PET-OMat-S (machine-learned potential) run on Al2 Pt1 Ti1 (P4/mmm, tetragonal) (remark: without LO-TO splitting) finished: highest optical phonon frequency at Γ = 305 1/cm
HSE06 run on Au1 Pd1 Sb1 (F-43m, cubic) (remark: without LO-TO splitting) finished: highest optical phonon frequency at Γ = 156 1/cm
LDA run on S4 Sn1 Zn2 (I-4, tetragonal), lattice fixed to that of Zn2SnSe4 (remark: without LO-TO splitting) finished: highest optical phonon frequency at Γ = 315 1/cm
PBEsol+D3(BJ) run on Br1 F2 Rb1 (R-3m, rhombohedral), -2.25% (0001) biaxial strain (remark: without LO-TO splitting) finished: highest optical phonon frequency at Γ = 466 1/cm
rVV10 run on Hf2 S3 Se3 V1 (P3m1, trigonal) (remark: without LO-TO splitting) finished: highest optical phonon frequency at Γ = 310 1/cm
PBEsol run on LuScSe2 (R-3m) (remark: without LO-TO splitting) finished: highest optical phonon frequency at Γ = 229 1/cm
PET-OMAD-S (machine-learned potential) run on ordered Zn0.25Mg0.75 (P-6m2, hexagonal) (remark: without LO-TO splitting) finished: highest optical phonon frequency at Γ = 253 1/cm
r2SCAN run on NiAs-type magnesium telluride (P6_3/mmc, hexagonal), +0.5% (0001) biaxial strain (remark: without LO-TO splitting) finished: highest optical phonon frequency at Γ = 307 1/cm
r2SCAN run on FeNbO4 (iron orthoniobate) (Cmmm, orthorhombic) (remark: not the ground state; without LO-TO splitting) finished: highest optical phonon frequency at Γ = 788 1/cm [experimental value: FeNbO4 (monoclinic, P2/c): highest zone-centre phonon = 818 cm⁻¹ (Ag, highest Raman-active mode, Raman spectroscopy)]
r2SCAN run on Ag3VTe4 (P-43m) (remark: without LO-TO splitting) finished: highest optical phonon frequency at Γ = 259 1/cm
rVV10 run on hexagonal GST-147 (remark: without LO-TO splitting) finished: highest optical phonon frequency at Γ = 159 1/cm
r2SCAN run on TeO3 (tellurium trioxide) (R-3c, rhombohedral) (remark: without LO-TO splitting) finished: highest optical phonon frequency at Γ = 847 1/cm